Simulation summary

Calculations on a Ga atom (bonded to 5 O; 3.65 Å from the defect) at an O vacancy holding one H (charge -1; as H on metal; the missing O was bonded to 2 In and 2 Zn; nearest metals In at 1.7 Å, Zn at 1.8 Å, In at 2.1 Å, Zn at 2.3 Å and Ga at 3.4 Å) in low-density a-InGaZnO₄ (ρ = 5.24 g/cm³) with DFT-r2SCAN (remark: not checked against measurements; a learned potential made the glass; it may ionize in a larger cell; metals trap two of the electrons, and in HSE06 such forms are almost never as stable as charge +1; without the cell's charged background, about 0.2 eV higher per unit of positive charge; with the core hole its sign may differ) yield an initial-state Ga 1s binding-energy shift (relative to its element's mean in the defect-free film) of -0.58 eV and an initial-state Ga 1s binding-energy shift (relative to the same atom without the defect) of -0.02 eV.